Calculations on a neutral Mo vacancy in Ta2WMo (F-43m) (32-atom cell) with HSE yield a density of states within about 0.4 eV of the Fermi energy of 0.681 states/eV per atom.
With GGA-PBEsol, we obtain for neutral Va_{Nb} in Ta2NbO6 (P42/mnm) (36-atom host supercell) a density of states within about 0.4 eV of the Fermi energy of 0.221 states/eV per atom.
Calculations on Sb_{As} in Sr5Si2As (Fmmm) (1/4 substitution) with HISS yield a density of states within about 0.4 eV of the Fermi energy of 0.246 states/eV per atom.
Calculations on As_{N} (next to 1 Ta and 5 Zr) in Zr5TaN6 (Pm) (1/12 substitution) with DFT-LDA yield a density of states within about 0.4 eV of the Fermi energy of 0.343 states/eV per atom.
Calculations on Hf4Ni4Bi3Sb (Fmm2) with HSEsol (remark: doubtful: the average over energy may be far from the value at the Fermi level itself, and can even change the other way) yield a density of states within about 0.4 eV of the Fermi energy of 0.444 states/eV per atom.
With GGA-PBEsol, we obtain for Cu2GeTe3 (Fdd2) a density of states within about 0.4 eV of the Fermi energy of 0.274 states/eV per atom.
With r²SCAN+rVV10, we obtain for Cd_{In} (next to 1 Ag, 6 In and 4 Ni) in Ni5AgIn9 (P31m) (dopant: Cd, 11.1%) a density of states within about 0.4 eV of the Fermi energy of 0.321 states/eV per atom.
With r²SCAN-L, we obtain for Zr4CO (P2/m) a density of states within about 0.4 eV of the Fermi energy of 0.765 states/eV per atom.
Calculations on neutral Va_{Yb} in YbRu2P2 (I4/mmm) (25-atom host supercell) with r²SCAN (remark: doubtful) yield a density of states within about 0.4 eV of the Fermi energy of 1.650 states/eV per atom.
With r²SCAN, we obtain for Ti2Ir2Co2GaAl (P-4m2) a density of states within about 0.4 eV of the Fermi energy of 0.303 states/eV per atom, a degree of spin polarisation around E_F of 92.15 % and a largest on-site spin moment of 1.289 Bohr magnetons.
Calculations on neutral Nb_{Te} in Nb3Te2 (I4/mmm) (25-atom host supercell) with r²SCAN+rVV10 yield a density of states within about 0.4 eV of the Fermi energy of 0.610 states/eV per atom.
With r²SCAN, we obtain for neutral Au_{i} in Ba2Pt3AuGa4 (P-4m2) (30-atom host supercell) a density of states within about 0.4 eV of the Fermi energy of 0.463 states/eV per atom.
With r²SCAN-L, we obtain for Ta_{V} in WV2O6 (P42/mnm) (1/8 substitution) a density of states within about 0.4 eV of the Fermi energy of 0.367 states/eV per atom, a degree of spin polarisation around E_F of 90.56 %, a total spin magnetic moment of the cell of 16 Bohr magnetons and a largest on-site spin moment of 1.919 Bohr magnetons.
With HSE, we obtain for S_{Br} (site 3 of 4) in Sc7CBr12 (R3) (1/24 substitution) a density of states within about 0.4 eV of the Fermi energy of 0.222 states/eV per atom.
Calculations on Sc2Ni2GaSi (C2/m) with r²SCAN yield a density of states within about 0.4 eV of the Fermi energy of 0.652 states/eV per atom and an enthalpy of mixing ΔH_mix from the Imma end members ScNiGa and ScNiSi of 8.953 meV/atom.
Calculations on Mg_{Cu} (6-fold site) in CuFeSe2 (P-42m) (1/8 substitution) with GGA-PBEsol yield a density of states within about 0.4 eV of the Fermi energy of 0.506 states/eV per atom, a total spin magnetic moment of the cell of 0.000 Bohr magnetons and a largest on-site spin moment of 2.864 Bohr magnetons.